First-principles data

formula & symmetry & functional & σ$_{abs}$/V for a small spherical nanoparticle in water at λ = 400–700 nm [μm²/μm³] & σ$_{abs}$/V for a small spherical nanoparticle in water at λ = 700–1350 nm [μm²/μm³] \\
\hline
ScMg$_5$Au$_6$ & Immm & r²SCAN & 17 & 2.2 \\